Calculated properties

Formula & Case & Theory & WBI of the Si–H bond to the leaving group & q$_{IAO}$(central Si) [e] & Charge of the departing H atom in the intrinsic atomic orbital basis [e] \\
\hline
the second transition state in the aqueous oxidation of the Si-H bond of Si(GeH3)3-H (a cluster model of SiGe) by H2O2 & 3 further explicit waters, etchant at 1 mol/L, multistep oxidation; at this point: H-O forms, Si-H breaks and O-O breaks & ωB97M-V/SMD//B3LYP-D4 & 0.70 & 0.45 & -0.11 \\
second transition state in the aqueous cleavage of the Si-H bond of Si(SiH3)2(OH)-H (a cluster model of silicon) by water & 3 further explicit waters, in pure water, associative path; at this point: Si-H breaks and H transfer & ωB97M-V/SMD//B3LYP-D4 & 0.41 & 0.95 & -0.33 \\